Computed values

crystal  space group  functional  result
Zr3Ru2Zn  P4/mmm  DFT-r2SCAN  volume-normalised absorption cross-section of a small spherical particle in water over 400–700 nm 13 μm²/μm³; volume-normalised absorption cross-section of a small spherical particle in water over 700–1350 nm 3.6 μm²/μm³
Ba$_2$LaRh$_9$  R$\bar{3}$m  DFT-r2SCAN  shear modulus G 36.6 GPa; Young modulus 100 GPa; Poisson's ratio ν 0.37; crystallographic density D$_x$ 9.82 g/cc; K 124 GPa; A^U 1.0
LaPtSbO$_6$  P312  DFT-r2SCAN  B/G 2.78; longitudinal wave velocity 5.52 km/s; transverse sound velocity 2.72 km/s; Debye-averaged speed of sound 3.05 km/s; Θ$_D$ 378 K; κ$_L$,min 1.1 W/m-K
C$_{12}$H$_{12}$Cl$_3$N$_2$Sb  P$\bar{1}$  DFT-HSE06  calculated E$_g$ (direct) 3.68 eV; calculated band gap with SOC 3.66 eV; calculated smallest direct gap including spin–orbit coupling (SOC) 3.66 eV
VPd$_6$Al  P4/mmm  DFT-r2SCAN  closest Pd–Al contact distance 2.73 Å; shortest Pd–Pd bond length 2.73 Å; closest V–Pd contact distance 2.73 Å
Ta$_6$W$_5$Fe  Immm  DFT-r2SCAN  calculated band gap with SOC 0.00 eV
C$_{25}$H$_{20}$Cl$_4$O$_8$S$_4$Si  I$\bar{4}$  r2SCAN+rVV10  m* of holes parallel to the (001) plane 17 mₑ; m$_h$* along c 11 mₑ
Li$_2$AgSn  F$\bar{4}$3m  DFT-r2SCAN  volume-normalised absorption cross-section of a small spherical particle in water over 400–700 nm 29 μm²/μm³; volume-normalised absorption cross-section of a small spherical particle in water over 700–1350 nm 3.2 μm²/μm³